Simulation summary

Task: estimate the r2SCAN meta-GGA result for Fe₃La₂Si₆Y (C2/m).
Answer: mean bond length at the La site for 20-fold coordination 3.458 angstrom and mean bond length at the Y site for 20-fold coordination 3.451 angstrom